r²SCAN gives a Ga atom (bonded to 5 O; to 6 O without the defect; 3.62 Å from the defect) at interstitial H (charge -1; as a hydroxyl; nearest metals Ga at 2.4 Å, In at 2.5 Å, In at 2.8 Å, Ga at 2.9 Å and Ga at 3.0 Å) in amorphous In-Ga-O with In:Ga = 1:2 (remark: such values missed their lab check; a learned potential made the glass; it may ionize in a larger cell; metals trap two of the electrons, and in HSE06 such forms are almost never as stable as charge +1) a ⁷¹Ga C_Q of -29.8 MHz and an EFG asymmetry parameter η of 0.75.
scalar-relativistic r2SCAN gives an isolated system of one neutral nickel atom and one neutral silver atom (most stable electronic state found) a gap from the lowest to the next electron configuration found with the atoms 1.4 Å apart of 0.63 eV, a gap from the lowest to the next electron configuration found with the atoms 1.5 Å apart of 0.45 eV, a gap from the lowest to the next electron configuration found with the atoms 1.6 Å apart of 0.33 eV, a gap from the lowest to the next electron configuration found with the atoms 1.8 Å apart of 0.15 eV, a gap from the lowest to the next electron configuration found with the atoms 2 Å apart of 0.04 eV and a gap from the lowest to the next electron configuration found with the atoms 2.2 Å apart of 0.13 eV.
r2SCAN+rVV10 predicts that monoclinic (P21/c) Hf0.5Zr0.5O2 with Ce on 9.38% of the cation sites (stress-free, one quasi-random Zr15Hf14Ce3O64 cell) has a shortest pseudocubic lattice parameter of 5.156 Å, an intermediate edge length of the pseudocubic cell of 5.237 Å and a longest pseudocubic axis of 5.316 Å.
optB88-vdW//rev-vdW-DF2 gives CH$_3$CH(CH$_3$)NC(CH$_3$)NC(CH)CH$_3$* → CH$_3$CH(CH$_3$)NCCH$_3$* + CH$_3$C(CH)N* on Al/Ni-terminated NiAl(110) (remark: the same calculation in rev-vdW-DF2 missed its lab check) a barrier height from the adsorbed reactant to the transition state of 1.04 eV.
B2GP-PLYP-D3(BJ)//ωB97X-D3(BJ) predicts that the gas-phase dissociative electron attachment e⁻ + RuCpMe(CO)2 → RuMe(CO)2 + Cp⁻ (remark: not checked against measurements) has a reaction threshold energy from thermochemistry at 0 K of 2.78 eV.
ωB97X-D3(BJ) predicts that the transition state of the gas-phase reaction Ru(C2H5)Cp(CO)2 + SiCl(OSiH3)3 → RuCpCl(CO)2 + Si(OSiH3)3(CH2CH3) (singlet path, step 1 of 2; second reactant: a molecular model of a chloride; surface modeled: silica) has a Si–C separation for the bond created by the reaction of 2.23 Å and a Mayer bond order (MBO) of the Si–C bond created during the reaction of 0.52.
PBEsol ΔSCF on r2SCAN+rVV10 geometries gives a Ti atom (in Cl2Ti; bonded to 2 Cl, and to 3 O of the surface) of the adsorbed product of the step O-H* + O-TiCl3* → (O)2TiCl2* + HCl (earlier: TiCl4 binds at O-H and loses Cl as HCl) on hydroxylated α-Al$_2$O$_3$(0001) (15.3 bridging OH/nm²) (coverage = 0.73/nm2) (remark: not checked against measurements; the product may have lower forms; less sure, as electrons probably drifted into a level that the hole pulls down; less sure for a transition metal in a compound) a Ti 2p3/2 binding energy shift relative to Ti bonded to 4 Cl in gas-phase TiCl$_4$ of -3.43 eV.
PBE0-D3(BJ)//ωB97X-D3(BJ) predicts that dissociative electron ionisation of isolated ZnCl$_2$(OH$_2$) (products: ZnCl$_2$, H$_2$O⁺, 2 e⁻) (remark: not checked against measurements) has a reaction threshold energy from thermochemistry at 0 K of 12.93 eV.
PBEsol on HSE06 geometries predicts that the F$_\text{i}$–V$_\text{Ge}$ center in zincblende Si$_{0.5}$Ge$_{0.5}$ (an ordered alloy, charge -2, spin 1/2, about Cs symmetry, nucleus: Si with 4 Ge at 2.40 to 2.42 Å, 6.27 Å from the atom with the most spin, mean of 2 alike) has a ∫(ρ↑ − ρ↓) dV over the atom's Voronoi cell of 0.014 electrons.
transition-state theory on RPBE-D3(0) on r2SCAN+rVV10 geometries gives one molecule of N$_2$ on a suspended monolayer h-BN membrane lacking one nitrogen atom and the three atoms bonded to it (all 6 pore-rim atoms replaced by oxygen) (remark: not checked against measurements; rough, by a factor of ten or more; no tunnelling) a log10 of the crossing frequency in s⁻¹ through a single pore from the gas at 1 bar, 25 °C of -13.9 and a log10 of the crossing frequency in s⁻¹ through a single pore from the gas at 1 bar, 400 °C of -3.4.
r2SCAN+rVV10 on rescaled r2SCAN geometries predicts that neutral V$_\text{C}$ in CNb (Fm$\bar{3}$m, No. 225) (μ_C taken from the elemental phase) (remark: not checked against measurements; the defect's cell may have distorted, which slightly raises its energy) has a formation energy E$_f$ of 0.3 eV.
Experiment gives Si2W (I4/mmm) a work function of 4.7 eV (approximate mid-value of reported values). rev-vdW-DF2 gives the Si$_2$W (213) surface (I4/mmm, No. 139) (axes: 3.2 × 3.2 × 7.9 Å) (remark: not checked against measurements) a work function φ of 4.5 eV.
PBEsol predicts that interstitial Cu in cubic BAs (F-43m) (charge +1) has an interatomic separation r(Cu-B) for the 4 B atoms closest to Cu of 2.13 Å, a spring constant along the Cu–B axis for each of the 4 nearest B atoms of 4.1 eV/Å², an interatomic separation r(Cu-As) for the 6 As atoms closest to Cu of 2.48 Å and a spring constant along the Cu–As axis for each of the 6 nearest As atoms of 3.7 eV/Å².
HSE06 on r2SCAN geometries gives an In atom (neighbours O at 2.05, 2.06, 2.10, 2.23 and 2.25 Å; nearest metal In at 3.24 Å; 4.91 Å from the defect) at an O vacancy (charge +1; the missing O was bonded to 2 Ga and 1 Zn; nearest metals Ga at 1.6 Å, Zn at 1.7 Å, Ga at 2.1 Å, Zn at 3.6 Å and Zn at 3.6 Å) in amorphous InGaZnO$_4$ quenched at 3 K/ps (remark: a learned potential made the glass; this form is never the stable one in HSE06) a s-orbital spin population in the atom's PAW sphere of 0.002 electrons, a p-projected spin density integrated over the atomic PAW sphere of 0.001 electrons and a d-orbital spin population in the atom's PAW sphere of 0.000 electrons.
r2SCAN+rVV10 predicts that Pca21-phase HfO$_2$ doped with 12.5% Gd and 6.25% Ti (cation-site basis) and containing 3.12% compensating O vacancies (O-site basis) (fully relaxed (zero stress), one Hf$_{26}$Gd$_4$Ti$_2$O$_{62}$ SQS realization, single ferroelectric domain, Voigt axes 1 ∥ long lattice vector and 3 ∥ P counted from fluorite) (remark: not checked against measurements; the polar phase is strongly distorted) has a C$_{11}$ of 366 GPa, a C$_{22}$ of 394 GPa, a C$_{33}$ of 394 GPa, a C$_{23}$ of 133 GPa, a C$_{13}$ of 115 GPa and a C$_{12}$ of 149 GPa.
binary-encounter-Bethe (BEB) theory on Hartree-Fock orbitals with an ωB97M-V threshold gives gaseous Ni(MeCp)(OH) (name: hydroxo(methylcyclopentadienyl)nickel) (remark: not checked against measurements; its ionization threshold is unsure; Hartree-Fock's electronic state may differ from DFT's) an electron-impact ionisation rate coefficient for Maxwellian electrons at kT = 2 eV of 5.4e-16 m³/s, an electron-impact ionisation rate coefficient for Maxwellian electrons at kT = 3 eV of 3.6e-15 m³/s, an electron-impact ionisation rate coefficient for Maxwellian electrons at kT = 5 eV of 2.1e-14 m³/s and an electron-impact ionisation rate coefficient for Maxwellian electrons at kT = 10 eV of 1.1e-13 m³/s.
transition-state theory on r2SCAN+rVV10 gives the reaction Hf(OtBu)4 → Hf(OtBu)3* + OtBu* (Hf(OtBu)4 = tetrakis(tert-butoxo)hafnium) at a full inhibitor layer of aniline (bound by aniline → C6H6N* + ½ H2; 1.9 per nm²) on bare Ru(0001) (1.57 nm² cell, gas at 10 Pa) (remark: not checked against measurements; the product can fall back, so it assumes a further step that takes 1 s; with estimated vibrations) a log10 of the net turnover frequency in s⁻¹ at 150 °C, neglecting competing reactions of -5.4, a log10 of the net turnover frequency in s⁻¹ at 250 °C, neglecting competing reactions of -7.7 and a log10 of the net turnover frequency in s⁻¹ at 350 °C, neglecting competing reactions of -9.3.
LAK on r2SCAN geometries predicts that an O atom (bonded to 2 In and 2 Zn; 3.16 Å from the defect) at an O vacancy holding one H (charge -1; as H on metal; the missing O was bonded to 3 In; nearest metals In at 1.9 Å, In at 2.0 Å, In at 2.4 Å, In at 2.7 Å and Zn at 4.0 Å) in amorphous In-Zn-O with In:Zn = 5:1 (remark: such values missed their lab check; a learned potential made the glass; the structure isn't a minimum in HSE06; it may ionize in a larger cell; metals trap two of the electrons, and in HSE06 such forms are almost never as stable as charge +1) has a ¹⁷O quadrupole coupling C_Q (eQV_zz/h) of -2.36 MHz.
HSE06 on r2SCAN geometries predicts that a Zn atom (bonded to 4 O at 1.91 to 2.14 Å) in In-Ga-Zn oxide (amorphous, 1:1:2 metal atomic ratio) (melt-quench model no. 2, without defects) (remark: such values missed their lab check; a learned potential made the glass) has a ⁶⁷Zn quadrupolar coupling constant C_Q of -20.1 MHz.
r2SCAN+rVV10 predicts that one CO2 molecule in borophosphosilicate glass with a 3:2:14 molar ratio of boron to phosphorus to silicon (model composition Si$_{28}$B$_6$P$_4$O$_{75}$) (at one cell's bottleneck, in a ring of 5 Si, 1 B, 1 P and 7 O atoms, centred 2.19 Å from the nearest atom of the undisturbed glass, closest contact O to B 2.41 Å, at the transition state) (remark: the glass is a bond-switching model) has a maximum guest harmonic frequency in the frozen-host approximation of 2410 cm⁻¹, a 2nd highest harmonic frequency of the guest (host atoms fixed) of 1350 cm⁻¹, a rigid-host harmonic frequency ω of guest mode 3 (in descending order of frequency) of 630 cm⁻¹, a 4th highest harmonic frequency of the guest (host atoms fixed) of 630 cm⁻¹, a 5th highest harmonic frequency of the guest (host atoms fixed) of 260 cm⁻¹ and a 6th highest harmonic frequency of the guest (host atoms fixed) of 190 cm⁻¹.
binary-encounter-Bethe (BEB) theory on Hartree-Fock orbitals with an ωB97M-V threshold gives gaseous TiClBr2 (name: dibromochlorotitanium) (remark: not checked against measurements; its ionization threshold is unsure; Hartree-Fock's electronic state may differ from DFT's) a total electron ionization cross section at 10 eV of 0.155 Å², a total electron ionization cross section at 12 eV of 0.587 Å², a total electron ionization cross section at 15 eV of 2.64 Å², a total electron ionization cross section at 20 eV of 6.36 Å², a total electron ionization cross section at 30 eV of 10.6 Å² and a total electron ionization cross section at 50 eV of 13.6 Å².
LAK on r2SCAN+rVV10 geometries gives bromine-doped 2H-MoSe$_2$ (P63/mmc) at a doping concentration of 2.0×10²¹ cm⁻³ (6.25% of Se sites) (bulk layered compound, periodic impurities in the neutral charge state, lattice vectors from r2SCAN+rVV10 before doping, SOC off) (remark: not checked against measurements; its carriers are neither clearly free nor bound) an energy of the conduction valley at 0.25 of the way from K to H relative to the band edge (undoped host) of 0.172 eV, a depth of the valence valley at K below the valence band edge (undoped host) of 0.315 eV and a change on doping in the depth of the valence valley at K below the valence band edge of -0.040 eV.
LAK gives As$_2$Cu$_4$K (R$\bar{3}$m, No. 166) (DFT-r2SCAN optimised crystal structure) a product of bulk resistivity and electron mean free path for current along a, with constant mean free path of 14.2 ×10⁻¹⁶ Ω m², a resistivity–mean free path product for transport along c, constant-λ approximation of 2130 ×10⁻¹⁶ Ω m² and a ρ·λ (constant-MFP model, with ρ taken as 3/Tr σ) of 21.3 ×10⁻¹⁶ Ω m².
PBEsol gives RbHg2 (Imma) (r2SCAN structure, axes a < b < c) an areal ballistic conductance for transport normal to the (001) plane of 0.308 ×10¹⁵ S/m², an areal ballistic conductance for transport normal to the (100) plane of 0.383 ×10¹⁵ S/m², an areal ballistic conductance for transport normal to the (010) plane of 0.361 ×10¹⁵ S/m², an areal ballistic conductance for transport normal to the (110) plane of 0.376 ×10¹⁵ S/m², an areal ballistic conductance for transport normal to the (101) plane of 0.353 ×10¹⁵ S/m² and an areal ballistic conductance for transport normal to the (011) plane of 0.331 ×10¹⁵ S/m².
TASK on r2SCAN+rVV10 geometries predicts that a short-circuited Al(111)/wurtzite Al$_{0.67}$Sc$_{0.33}$N(0001)/Al(111) capacitor (8 cation planes thick, ordered alloy with zigzag chains of the rarer cation, fcc Al strained to fit the film, abrupt single-domain model, with 1/3 N removed and 1/3 O added for each outermost cation at its top interface, polarized away from the top interface) (remark: the same calculation in HSE06 missed its lab check) has an electron SBH at the interface on the tail side of the polarization vector of 1.17 eV, an n-type SBH (polarization into the interface) of 1.49 eV, an E$_F$ − E$_V$ at the interface that the polarisation points away from of 2.80 eV and a Φ$_p$ (P pointing toward the interface) of 2.48 eV.
ωB97M-V/SMD//B3LYP-D4 gives the intermediate in the aqueous cleavage of the Hf-N bond of Hf(NH2)3-NHHf(NH2)3 (a cluster model of a nitrogen-rich nitride of Hf) by HF with H3O⁺ (3 further explicit waters, etchant at 1 mol/L, its parts already together, a path on which the metal first binds the new group; at this point: with the bond whole and a new group other than water on the metal) a Wiberg bond index of the Hf–N bond to the leaving group of 0.50, an IAO charge on the central Hf atom of 1.67 e and a charge of the departing N atom in the intrinsic atomic orbital basis of -0.93 e.
r2SCAN+rVV10//rev-vdW-DF2 gives Ir(CH$_2$CHCH$_2$)(CO)$_3$ on the mixed aluminum/iridium-terminated IrAl (110) surface (remark: the same calculation in rev-vdW-DF2 missed its lab check; some starts fell apart, so it may be short-lived) a binding energy to the surface (negative if bound) of -4.06 eV and a formation energy w.r.t. Ir(s) + CH$_4$(g) + H$_2$O(g) + H$_2$(g) of 6.83 eV.
r²SCAN predicts that an In atom (bonded to 5 O; 2.47 Å from the defect) at an O vacancy holding one H (charge +1; as H on metal; the missing O was bonded to 3 In; nearest metals In at 2.0 Å, In at 2.2 Å, In at 2.5 Å, In at 3.2 Å and In at 3.7 Å) in amorphous In2O3 (remark: not checked against measurements; a learned potential made the glass; without the cell's charged background, about 0.2 eV higher per unit of positive charge; with the core hole its sign may differ) has an In 1s binding energy shift without final-state effects, relative to the In average in the defect-free film of 0.13 eV and an initial-state indium 1s core-electron binding energy minus that of the same atom without the defect of 0.47 eV.
r2SCAN+rVV10 predicts that an F atom (in F3S; bonded to S; one of 3 alike) of reacted SF4 (split into F3S (on Ir) and F (on Ir)) on bare Ir(111) (coverage 0.98 per nm²) (remark: other products may be lower) has a bonded F–S distance of 1.64 Å and a height z (z = 0 at the top heavy atom of the adsorbate-free surface) of 2.8 Å.
r²SCAN gives an O atom (bonded to 4 In; 3.84 Å from the defect) at an O vacancy (charge +2; the missing O was bonded to 2 In and 1 Zn; nearest metals In at 2.1 Å, Zn at 2.2 Å, In at 2.6 Å, In at 3.3 Å and In at 3.4 Å) in In-Ga-Zn oxide (amorphous, 10:1:1 metal atomic ratio) (remark: not checked against measurements; a learned potential made the glass; without the cell's charged background, about 0.2 eV higher per unit of positive charge; with the core hole its sign may differ) an O 1s binding energy shift without final-state effects, relative to the O average in the defect-free film of 0.01 eV and an initial-state oxygen 1s core-electron binding energy minus that of the same atom without the defect of -0.06 eV.
transition-state theory on HSE06-D3(BJ)//r2SCAN+rVV10 predicts that the reaction butanal → C4H7O* + H* (as an enolate) on a-MoO$_3$ with 4.1 OH/nm² (Mo native oxide model) (1.46 nm² surface unit cell, gas-phase pressure of 10 Pa) (remark: r2SCAN+rVV10 missed its lab check on sticking probabilities; one patch of a glass that a learned potential made; with estimated vibrations) has a log10 k$_{fwd}$ (k$_{fwd}$ in s⁻¹, adsorbed reactant) at 250 °C of -1.0.
HSE06 + Boltzmann transport with a constant mean free path gives AuInSr (Pnma, No. 62) (r2SCAN-relaxed structure, b < a < c) (remark: not checked against measurements) an orbital contribution to the transverse MR ratio (3-axis avg., B·λ = 100 T·nm) of 2.4 %, an orbital contribution to the transverse MR ratio (3-axis avg., B·λ = 1000 T·nm) of 61 %, an orbital magnetoresistance with field parallel to current (average of three axes, B times mean free path = 100 T nm) of 0.99 % and an orbital magnetoresistance with field parallel to current (average of three axes, B times mean free path = 1000 T nm) of 18 %.